Computed values

| Crystal | Symmetry | Functional | Energy of mixing from InGaN2 and YGaN2 in the P3m1 structure [meV/atom] |
|---|---|---|---|
| trigonal Y<sub>2</sub>InGa<sub>3</sub>N<sub>6</sub> | P31m | PBEsol | 0.926 |